orthorhombic Rb2LiSrBr5 [No. 36] | r²SCAN+rVV10 | average electron effective mass: 0.39 m_0
orthorhombic SrLaRh2Al4 [No. 38] | r2SCAN | bare plasma frequency ωpl: 3.56 eV | square root of the mean-square Fermi velocity: 4.61 ×10⁵ m/s | ρ0 × λ: 19.0 ×10⁻¹⁶ Ω m² | minimum plasma frequency: 3.03 eV | largest principal plasma frequency: 4.07 eV | product of bulk resistivity and mean free path (ρ0λ) along the optimal axis: 15.5 ×10⁻¹⁶ Ω m²
Mn5Sn [Cmmm] | r2SCAN | N_3d(EF) of Mn in states/(eV·Mn atom): 0.39 | N_5s(EF) of Sn in states/(eV·Sn atom): 0.008 | N_5p(EF) of Sn in states/(eV·Sn atom): 0.19
orthorhombic Ti4Mn3Ga [No. 47] | r2SCAN | colour parameter L*: 73 | a*: 2 | CIELAB b*: -2 | chroma C*: 3
hexagonal perovskite BaVS3 | r2SCAN | electric field gradient Vzz at Ba: 6.14 ×10²¹ V/m² | EFG asymmetry parameter η at the Ba site: 0.00 | magnitude of e²qQ/h at the Ba site: 35.0 MHz | highest-frequency Ba NQR line: 17.5 MHz | electric field gradient Vzz at V: -1.16 ×10²¹ V/m² | EFG asymmetry parameter η at the V site: 0.00
monoclinic C5H10ClN3 [No. 14] | r²SCAN+rVV10 | electric field gradient Vzz at Cl: -1.18 ×10²¹ V/m² | EFG asymmetry parameter η at the Cl site: 0.41 | magnitude of e²qQ/h at the Cl site: 2.33 MHz | highest-frequency Cl NQR line: 1.20 MHz
tetragonal BaRuIn2Ga [No. 123] | r2SCAN | electric field gradient Vzz at Ba: -0.76 ×10²¹ V/m² | EFG asymmetry parameter η at the Ba site: 0.00 | magnitude of e²qQ/h at the Ba site: 4.34 MHz | highest-frequency Ba NQR line: 2.17 MHz | electric field gradient Vzz at Ru: -0.43 ×10²¹ V/m² | EFG asymmetry parameter η at the Ru site: 0.00
YScCu2As4 [P4mm] | r2SCAN | bulk modulus B: 99 GPa